Simulation summary

formula  space group  case  theory  remark  result
Ge2LaPdZn  I-4m2, no. 119  Ni substitutional on Zn, substituted fraction x = 1/5  r2SCAN  -  substitution energy -0.05 eV
LaRu2SiAs  I4mm  (100) surface, 6.3 Å film  r²SCAN+SOC  -  work function 3.99 eV
Hf3N8TaZr4  R-3m, no. 166  Na substitutional on Zr (site 1 of 2), substituted fraction x = 1/8  r2SCAN  -  lattice constant a 6.413 Å; lattice constant c 15.74 Å; mean distance from the doped site to its 6 nearest neighbours 2.376 Å; change in volume per atom -0.054 %
Co7Ge  Pmm2, no. 25  neutral antisite Co on the Ge sublattice, in the germanium-rich limit, using a cell of 32 atoms  SOGGA  doubtful: it includes the strain energy of another functional's geometry  formation energy 0.68 eV
HgMg2S4Zn  I-42m, no. 121  -  PBEsol  -  hole mass (harmonic mean over directions) 0.434 m_e; shear modulus (Hill average) 20.51 GPa; Young's modulus (Hill average) 55.53 GPa; elastic constant C11 80.39 GPa; elastic constant C12 56.98 GPa; elastic constant C13 54.69 GPa
CoPd3Si4Zr2  C222, no. 21  -  PBEsol  -  energy of mixing from Co2ZrSi2 and Pd2ZrSi2 in the I4/mmm structure 25.53 meV/atom; Poisson's ratio (Hill average) 0.316; longitudinal speed of sound in a polycrystal 6.096 km/s; transverse speed of sound in a polycrystal 3.160 km/s; elastic Debye temperature 427.5 K
Sb6S2Se3Te4  P1  neutral Sb-on-S antisite (site 1 of 2), 30-atom cell, from the pure elements  rev-vdW-DF2  -  formation energy 1.35 eV
AlAsInSb  Pmmn, no. 59  -  LDA  -  calculated band gap 0.00 eV
(1 0 0)-oriented Fe2NiW surface  I-4m2, no. 119  5.4 Å thin film  PBEsol  -  surface energy 3.31 J/m2
(11-20)-oriented CrLa2O6Zn surface  R-3, no. 148  11.1 Å thin film  r2SCAN  -  calculated band gap 0.42 eV
ordered AlP0.5Sb0.5  Fdd2, no. 43  -  HSE06  -  calculated band gap 1.81 eV
AlMoN2Ta2  P4/nmm, no. 129  neutral Ta vacancy (site 2 of 2), supercell of 48 atoms  r2SCAN  -  density of states within about 0.4 eV of the Fermi level 0.237 states/eV per atom
(1 0 1)-oriented Au4CaPd2 surface  I4/mmm, no. 139  12.7 Å thin film  r²SCAN+SOC  doubtful: it includes the strain energy of another functional's geometry  surface energy 1.20 J/m2
Cu2Ga2MgSc  P-3m1, no. 164  neutral antisite Ga on the Sc sublattice, supercell of 36 atoms  r2SCAN  -  density of states within about 0.4 eV of the Fermi level 0.349 states/eV per atom
Au2Cu3InSn6  P-3m1, no. 164  neutral Cu vacancy (next to 2 Au and 6 Sn), supercell of 36 atoms  PBEsol  -  density of states within about 0.4 eV of the Fermi level 0.394 states/eV per atom
AsBaLi  P-6m2, no. 187  Y substitutional on Ba, substituted fraction x = 1/8  HSE06  -  calculated widest gap near the Fermi level 0.636 eV; calculated gap between filled and empty levels 0.235 eV; net spin moment of the cell 1 μB; largest spin moment on one atom 0.080 μB